amorphous Ga-Zn-O with Ga:Zn = 2:1, O atom (bonded to 2 Ga and 1 Zn; 3.54 Å from the defect) at interstitial H (charge +1; as a hydroxyl; nearest metals Ga at 2.3 Å, Zn at 2.5 Å, Zn at 2.5 Å, Ga at 2.9 Å and Ga at 3.1 Å) by HSE06 on r²SCAN geometries (remark: such values missed their lab check; a learned potential made the glass) -> ¹⁷O QCC (C_Q) 5.40 MHz
clean monoclinic HfO$_{2}$(001) slab, Cl atom (in AlCl2; bonded to Al, and to Hf of the surface) of reacted AlCl3 (split into AlCl2 (on Hf and O) and Cl (on Hf)), surface coverage 0.95 nm⁻² by HSE06 ΔSCF on r²SCAN+rVV10 geometries (remark: its lab check passed, but had no case like this; the surface is metastable, as it has a lower form; other products may be lower) -> binding energy E$_{b}$ of the chlorine 2p3/2 level with respect to the vacuum level of the surface without adsorbates (calibrated to one measured line) 204.39 eV